First-principles data

LiRhSe2 (P-3m1), at 4 GPa
functional: PET-OMat-S (machine-learned potential)
elastic stiffness coefficient c44: 40.29 GPa
Poisson's ratio νH in the Hill approximation: 0.294
speed of sound (longitudinal, polycrystalline): 4.533 km s⁻¹
transverse wave speed cT in a polycrystalline solid: 2.449 km s⁻¹
θD^el: 316.0 K

CsRbMg2Bi2 (P4mm)
functional: PET-MAD-S 1.6 (machine-learned potential)
elastic stiffness coefficient c44: 9.02 GPa
Poisson's ratio νH in the Hill approximation: 0.226
speed of sound (longitudinal, polycrystalline): 2.625 km s⁻¹
transverse wave speed cT in a polycrystalline solid: 1.562 km s⁻¹
θD^el: 154.2 K

trigonal SrRuTeO6 (P312)
functional: MACE-MPA-0+D3(BJ) (machine-learned potential)
elastic stiffness coefficient c44: 36.77 GPa
Poisson's ratio νH in the Hill approximation: 0.307
speed of sound (longitudinal, polycrystalline): 5.125 km s⁻¹
transverse wave speed cT in a polycrystalline solid: 2.706 km s⁻¹
θD^el: 369.9 K

tetragonal ZrGeO4 (zirconium germanate) (I4_1/amd)
functional: PET-OMat-S+D3(BJ) (machine-learned potential)
elastic stiffness coefficient c44: 83.97 GPa
Poisson's ratio νH in the Hill approximation: 0.319
speed of sound (longitudinal, polycrystalline): 7.608 km s⁻¹
transverse wave speed cT in a polycrystalline solid: 3.926 km s⁻¹
θD^el: 573.3 K

tetragonal V-Hg compound V8Hg (I4/mmm)
functional: PET-MAD-S 1.6 (machine-learned potential)
elastic stiffness coefficient c44: 45.53 GPa
Poisson's ratio νH in the Hill approximation: 0.367
speed of sound (longitudinal, polycrystalline): 5.233 km s⁻¹
transverse wave speed cT in a polycrystalline solid: 2.399 km s⁻¹
θD^el: 332.9 K

Ni7Ag2 (P-62m), on the lattice of Ni7Cu2
functional: MACE-MPA-0 (machine-learned potential)
elastic stiffness coefficient c44: 27.30 GPa
Poisson's ratio νH in the Hill approximation: 0.421
speed of sound (longitudinal, polycrystalline): 5.887 km s⁻¹
transverse wave speed cT in a polycrystalline solid: 2.171 km s⁻¹
θD^el: 328.6 K

tetragonal Ag-Au compound Ag5Au3 (P4/mmm)
functional: PET-MAD-S 1.6 (machine-learned potential)
elastic stiffness coefficient c44: 35.93 GPa
Poisson's ratio νH in the Hill approximation: 0.372
speed of sound (longitudinal, polycrystalline): 3.147 km s⁻¹
transverse wave speed cT in a polycrystalline solid: 1.419 km s⁻¹
θD^el: 183.3 K

tetragonal V-Ta compound VTa8 (I4/mmm)
functional: PET-OMat-S (machine-learned potential)
elastic stiffness coefficient c44: 35.55 GPa
Poisson's ratio νH in the Hill approximation: 0.410
speed of sound (longitudinal, polycrystalline): 3.879 km s⁻¹
transverse wave speed cT in a polycrystalline solid: 1.515 km s⁻¹
θD^el: 195.9 K

Mo3NbC2N2 (R-3m)
functional: PET-MAD-S 1.6 (machine-learned potential)
elastic stiffness coefficient c44: 32.37 GPa
Poisson's ratio νH in the Hill approximation: 0.413
speed of sound (longitudinal, polycrystalline): 6.159 km s⁻¹
transverse wave speed cT in a polycrystalline solid: 2.365 km s⁻¹
θD^el: 363.5 K

tetragonal Fe-Ir-In compound FeIr4In3 (P4/mmm), using the FeIr4Al3 cell parameters
functional: MACE-MPA-0 (machine-learned potential)
elastic stiffness coefficient c44: 226.0 GPa
Poisson's ratio νH in the Hill approximation: 0.398
speed of sound (longitudinal, polycrystalline): 5.736 km s⁻¹
transverse wave speed cT in a polycrystalline solid: 2.358 km s⁻¹
θD^el: 331.7 K

rhombohedral PtNi2Si4 (platinum nickel silicide) (R-3m)
functional: GFN1-xTB (tight binding)
elastic stiffness coefficient c44: 30.09 GPa
Poisson's ratio νH in the Hill approximation: 0.352
speed of sound (longitudinal, polycrystalline): 4.326 km s⁻¹
transverse wave speed cT in a polycrystalline solid: 2.067 km s⁻¹
θD^el: 279.1 K

rhombohedral MnPtS2 (manganese platinum sulfide) (R-3m)
functional: PET-OMat-S (machine-learned potential)
elastic stiffness coefficient c44: 46.43 GPa
Poisson's ratio νH in the Hill approximation: 0.282
speed of sound (longitudinal, polycrystalline): 4.440 km s⁻¹
transverse wave speed cT in a polycrystalline solid: 2.447 km s⁻¹
θD^el: 322.8 K

hexagonal CsScS2 (cesium scandium sulfide) (P6_3/mmc)
functional: MACE-MPA-0 (machine-learned potential)
elastic stiffness coefficient c44: 26.48 GPa
Poisson's ratio νH in the Hill approximation: 0.247
speed of sound (longitudinal, polycrystalline): 4.700 km s⁻¹
transverse wave speed cT in a polycrystalline solid: 2.724 km s⁻¹
θD^el: 302.8 K

AlWMo2Co12 (P-6m2)
functional: PET-OMat-S (machine-learned potential)
elastic stiffness coefficient c44: 90.25 GPa
Poisson's ratio νH in the Hill approximation: 0.283
speed of sound (longitudinal, polycrystalline): 5.913 km s⁻¹
transverse wave speed cT in a polycrystalline solid: 3.252 km s⁻¹
θD^el: 479.2 K

MgTi3Cu4 (R-3m)
functional: EAM (force field)
elastic stiffness coefficient c44: 28.87 GPa
Poisson's ratio νH in the Hill approximation: 0.374
speed of sound (longitudinal, polycrystalline): 5.103 km s⁻¹
transverse wave speed cT in a polycrystalline solid: 2.292 km s⁻¹
θD^el: 308.9 K

rhombohedral W-V compound W4V3 (R-3m)
functional: SevenNet-0 (machine-learned potential)
elastic stiffness coefficient c44: 38.39 GPa
Poisson's ratio νH in the Hill approximation: 0.444
speed of sound (longitudinal, polycrystalline): 4.756 km s⁻¹
transverse wave speed cT in a polycrystalline solid: 1.505 km s⁻¹
θD^el: 206.5 K